We ran r²SCAN on an O atom (bonded to 1 In, 2 Ga and 1 Zn; 3.39 Å from the defect) at an O vacancy (charge 0; the missing O was bonded to 1 In and 3 Ga; nearest metals Ga at 1.8 Å, Ga at 2.3 Å, Ga at 2.3 Å, In at 2.4 Å and Ga at 3.6 Å) in amorphous InGaZnO<sub>4</sub> (remark: such values missed their lab check; a learned potential made the glass; it may ionize in a larger cell) and found that its quadrupole coupling C_Q of ¹⁷O is 2.44 MHz and its field-gradient asymmetry η is 0.37. We ran binary-encounter-Bethe (BEB) theory on Hartree-Fock orbitals with an ωB97M-V threshold on gaseous Si(NMe2)2(OMe) (name: bis(dimethylamido)(methoxo)silicon) (remark: not checked against measurements) and found that its peak total electron-impact ionization cross section is 22.5 Å² and its electron energy at the peak of the ionization cross section is 77 eV. We ran detailed balance with unit sticking on r2SCAN+rVV10//rev-vdW-DF2 on SiHCl<sub>3</sub> on Ir(111) (remark: the same calculation in rev-vdW-DF2 missed its lab check on binding energies; some starts fell apart, so it may be short-lived) and found that its log10 of the desorption rate constant in s⁻¹ (200 °C) is 9.7, its log10 of the desorption rate constant in s⁻¹ (300 °C) is 10.7 and its log10 of the desorption rate constant in s⁻¹ (400 °C) is 11.4. We ran r²SCAN on a Ga atom (bonded to 4 O; 3.34 Å from the defect) at an O vacancy holding one H (charge -1; as H on metal; the missing O was bonded to 3 In; nearest metals In at 1.8 Å, In at 1.9 Å, In at 2.1 Å, Ga at 3.5 Å and In at 3.7 Å) in amorphous In-Ga-Zn oxide (In:Ga:Zn = 3:1:1) (remark: not checked against measurements; a learned potential made the glass; it may ionize in a larger cell; metals trap two of the electrons, and in HSE06 such forms are almost never as stable as charge +1; without the cell's charged background, about 0.2 eV higher per unit of positive charge; with the core hole its sign may differ) and found that its initial-state Ga 1s binding-energy shift (relative to its element's mean in the defect-free film) is 0.07 eV and its initial-state Ga 1s binding-energy shift (relative to the same atom without the defect) is 0.05 eV. We ran transition-state theory on HSE06-D3(BJ)//r2SCAN+rVV10 on the reaction O-H* + MoCl5 → O-MoCl4* + HCl at a full inhibitor layer of 2,2,6,6-tetramethyl-3,5-heptanedione (enol) (bound by Hthd + OH* → C11H19O2* + H2O; 1.4 per nm²), less one molecule per cell, on a-SiO<sub>2</sub> with an OH site density of 4.1 sites/nm² (1.45 nm² slab cell, gas phase at 10 Pa) (remark: not checked against measurements; from a constrained structure, not a true saddle; one patch of a glass that a learned potential made; the products lie above the transition state; the slab has a lower form; with estimated vibrations) and found that its Arrhenius activation energy of the reaction from the adsorbed state (400 °C) is 0.56 eV, its log10 of the rate constant of the reaction from the adsorbed state in s⁻¹ (400 °C) is 9.0 and its log10 of the reaction probability per collision (400 °C) is -0.1. We ran HSE on the (N<sub>O</sub>–v<sub>O</sub>) defect complex in α-aluminium oxide (charge +2, spin 1/2, about C1 symmetry, nucleus: Al with 5 O at 1.86 to 1.97 Å and 1 N at 2.00 Å, 2.0 Å from the atom with the most spin) (remark: the isotropic part lacks core polarization) and found that its isotropic ²⁷Al hyperfine coupling a is -9.91 MHz and its axial ²⁷Al hyperfine coupling b (A∥ = a + 2b) is 2.34 MHz. When the reaction Sn (adatom) + Ge (top layer) → Sn (top layer) + Ge (adatom) (incorporation of an adatom) on clean Ge(001)-(2×1) surface (2.56 nm² slab cell) is calculated with RPBE//r2SCAN+rVV10 (remark: not checked against measurements), the incorporation energy (negative if favourable) is 0.13 eV. When the gas-phase ion-pair formation e⁻ + GeMeF → GeF⁺ + CH3⁻ + e⁻ is calculated with B2GP-PLYP-D3(BJ)//ωB97X-D3(BJ) (remark: not checked against measurements), the thermochemical threshold energy at 0 K is 10.26 eV. When the gas-phase ligand-exchange reaction TiBr<sub>4</sub> + BCl<sub>3</sub> → TiBr<sub>3</sub>Cl + BBrCl<sub>2</sub> is calculated with CCSD(T)//ωB97X-D3(BJ) (remark: not checked against measurements), the reaction enthalpy at 298 K is 12.8 kJ/mol. When the gas-phase dissociative electron attachment e⁻ + GeH3(NHMe) → GeH2(NHMe)⁻ + H is calculated with B2GP-PLYP-D3(BJ)//ωB97X-D3(BJ) (remark: not checked against measurements), the thermochemical threshold energy at 0 K is 1.95 eV. When the [Ru(CH<sub>3</sub>N<sub>5</sub>)(OH)(H<sub>2</sub>O)<sub>4</sub>]²⁺ complex in water (octahedral, doublet, ligand bound by 1 ring N, protonated at ring N; ligand, in any protonation state: 5-aminotetrazolate) is calculated with ωB97M-V/SMD//B3LYP-D4 with no outer waters, the HOMO energy is -9.495 eV, the LUMO energy (may be a diffuse state) is -0.940 eV, the continuum solvation energy is -912.0 kJ/mol and the dipole moment (about the center of mass) is 10.76 D. When a surface Ru atom (bonded to 12 Ru; 3.2 Å below the surface's top heavy atom; one of 16 alike) of Ru(0001) surface with a 1/4 ML p(2×2) oxygen adlayer in hcp hollow sites is calculated with RPBE ΔSCF on r2SCAN+rVV10 geometries, the core-level Ru 3d5/2 binding energy (from the Fermi level, calibrated to one measured line) is 280.18 eV and the core-level Ru 3d5/2 binding-energy shift (relative to the substrate's own line) is 0.18 eV. When C diffusion along the coincidence interface of Rh(111) with O-terminated α-quartz SiO2(0001) (matched at 13:4 surface cells, rotated by 13.9°, SiO2 strained by -1.5% and -1.5%) is calculated with RPBE (remark: the same calculation in r2SCAN missed its lab check; an idealized interface), the segregation energy from its most stable site in bulk Rh (negative if bound) is -0.87 eV. When gaseous ScCl3(CO) (name: carbonyltrichloroscandium) is calculated with ωB97X-D3(BJ), the zero-point energy is 0.298 eV, the lowest harmonic wavenumber is 40 cm-1 and the highest harmonic wavenumber is 2326 cm-1. We ran r2SCAN + T-matrix and Boltzmann transport on Sc on Si's site in beta-Si3N4 in P63/m (charge -1, no free-carrier scattering, 1e20 defects/cm³) (remark: this method missed its lab check on dopants that give free carriers; the defect's scattering is probably a little low; this method makes the pure crystal's conductivity far too high) and found that its lattice thermal conductivity at 300 K (perpendicular to c) is 63.7 W/(m K) and its lattice thermal conductivity at 300 K (along c) is 115 W/(m K). When a Ga atom (bonded to 4 O; 3.87 Å from the defect) at an O vacancy holding one H (charge -1; as H on metal; the missing O was bonded to 2 In and 2 Ga; nearest metals Ga at 1.9 Å, Ga at 2.4 Å, In at 2.5 Å, In at 2.6 Å and In at 2.7 Å) in amorphous In-Ga oxide (In:Ga = 1:2) is calculated with r²SCAN (remark: not checked against measurements; a learned potential made the glass; metals trap two of the electrons, and in HSE06 such forms are almost never as stable as charge +1; without the cell's charged background, about 0.2 eV higher per unit of positive charge; with the core hole its sign may differ), the initial-state Ga 1s binding-energy shift (relative to its element's mean in the defect-free film) is -0.05 eV and the initial-state Ga 1s binding-energy shift (relative to the same atom without the defect) is -0.07 eV.